FePd₂Au in P4/mmm, tetragonal by r2SCAN meta-GGA -> density of states within about 0.4 eV of the Fermi level 0.602 states/eV per atom, spin polarisation near the Fermi level -57.70 %, largest spin moment on one atom 3.307 μB